| compound | system | functional | remark | ΔH_rxn(298 K) [eV] |
|---|---|---|---|---|
| the reaction Mo(CH2CHCH2)Cp(CO)2(g) → Mo(s) + CH2CCH2(g) + 5/2 C2H2(g) + 2 CO(g) + 1/2 H2(g) | - | ωB97M(2) with measured sublimation enthalpies | the same calculation in ωB97M-V missed its lab check | 7.58 |
| reaction Ti(N(CH3)2)2Cl2(g) + 4 Al(CH3)2Cl(g) + 3/2 H2(g) → TiAl(s) + 3 Al(CH3)Cl2(g) + 2 CH3NCH2(g) + 5 CH4(g) | - | ωB97M-V with measured sublimation enthalpies and rev-vdW-DF2's formation energy of the solid | this method missed its lab check | -0.50 |
| reaction Ir(EtCp)(CO)2(g) + 1/2 H2O2(g) → Ir(s) + cyclo[C(CHCH3)CHCHCHCH](g) + 2 CO(g) + H2O(g) | - | CCSD(T) with measured sublimation enthalpies | - | 0.27 |
| reaction Ti(N(CH3)2)2Cl2(g) + 2 SiH3CH3(g) → TiSi2(s) + 2 CH3NCH2(g) + 2 H2(g) + 2 CH4(g) + 2 HCl(g) | - | ωB97M-V with measured sublimation enthalpies and rev-vdW-DF2's formation energy of the solid | this method missed its lab check | 2.66 |
| the reaction Ni(iPr-dad)2(g) + 4 SiH2Cl2(g) → NiSi2(s) + 4 CH3C(CH2)NH2(g) + 2 SiCl2(g) + 2 C2H4(g) + 4 HCl(g) | iPr-dad: 1,4-diisopropyl-1,4-diazabutadiene | ωB97M-V with measured sublimation enthalpies and rev-vdW-DF2's formation energy of the solid | this method missed its lab check | 5.83 |
| reaction IrCp(CO)2(g) + Al(CH3)3(g) + H2(g) → IrAl(s) + CpH(g) + 1/3 C2H2(g) + 2 CO(g) + 7/3 CH4(g) | - | ωB97M(2) with measured sublimation enthalpies and rev-vdW-DF2's formation energy of the solid | the same calculation in ωB97M-V missed its lab check | -0.65 |
| the reaction Pt(CH3)3Cp(g) + SiH4(g) → PtSi(s) + CpH(g) + 3/2 C2H4(g) + 3 H2(g) | - | ωB97M(2) with measured sublimation enthalpies and rev-vdW-DF2's formation energy of the solid | the same calculation in ωB97M-V missed its lab check | -1.42 |
| reaction RhCp(CO)2(g) + 23/6 O3(g) → Rh(s) + 2/3 CpH(g) + 5/3 CO2(g) + 2 CO(g) + 23/6 O2(g) + 1/2 H2O(g) | - | ωB97M-V with measured sublimation enthalpies | this method missed its lab check | -15.32 |
| reaction Ru(PhEt)(chd)(g) + 8 O2(g) → Ru(s) + C6H6(g) + 8 CO2(g) + 6 H2(g) | PhEt: ethylbenzene, chd: 1,3-cyclohexadiene | CCSD(T) with measured sublimation enthalpies | - | -33.84 |
| NbSi2(s) formation via NbI5(g) + 13/2 SiH2I2(g) → NbSi2(s) + 9/2 SiI4(g) + 13/2 H2(g) | - | ωB97M-V with measured sublimation enthalpies and rev-vdW-DF2's formation energy of the solid | this method missed its lab check | -3.28 |
| reaction Ni(dmap)2(g) + H2(g) → Ni(s) + 2 CH3CHCHN(CH3)CH3(g) + 2 H2O(g) | dmap: 1-dimethylamino-2-propoxide | CCSD(T) with measured sublimation enthalpies | - | 0.76 |
| MoSi2(s) formation via MoF6(g) + 7/4 Si2H6(g) → MoSi2(s) + 3/2 SiF4(g) + 21/4 H2(g) | - | ωB97M(2) with measured sublimation enthalpies and rev-vdW-DF2's formation energy of the solid | the same calculation in ωB97M-V missed its lab check | -10.36 |
| TaSi2(s) formation via TaBr5(g) + 9/4 Si2H6(g) → TaSi2(s) + 5/2 SiBr2(g) + 27/4 H2(g) | - | ωB97M(2) with measured sublimation enthalpies and rev-vdW-DF2's formation energy of the solid | the same calculation in ωB97M-V missed its lab check | 1.44 |
| reaction Ru(tmm)(CO)3(g) + 1/2 Si2H6(g) → RuSi(s) + 2 C2H4(g) + 3 CO(g) + 1/2 H2(g) | tmm: trimethylenemethane | CCSD(T) with measured sublimation enthalpies and rev-vdW-DF2's formation energy of the solid | - | 0.12 |
| reaction 13 Al(CH3CH(CH2)CH3)3(g) + 3 TiF4(g) → Ti3Al(s) + 12 Al(CH3CH(CH2)CH3)2F(g) + 15/2 CH3CH(CH3)CH3(g) + 15/2 CH3C(CH2)CH3(g) | - | ωB97M(2) with measured sublimation enthalpies and rev-vdW-DF2's formation energy of the solid | the same calculation in ωB97M-V missed its lab check | -2.29 |
| reaction 3 Ir(EtCp)(cod)(g) + 5/3 Si3H8(g) → Ir3Si5(s) + 3 cyclo[C(CHCH3)CHCHCHCH](g) + 3 CHCCCH(g) + 6 C2H2(g) + 103/6 H2(g) | cod: 1,5-cyclooctadiene | ωB97M-V with measured sublimation enthalpies and rev-vdW-DF2's formation energy of the solid | this method missed its lab check | 24.75 |